## MgO, Ti dopant on a Mg site, net charge +2 e
r²SCAN results
remark: such values missed their lab check, which had only other elements; the frozen core may make Mg's shifts 10 to 20% too large
initial-state Mg 2p BE shift vs. the perfect crystal (avg. of 9 atoms, 3.0 Å from defect center): 0.86 eV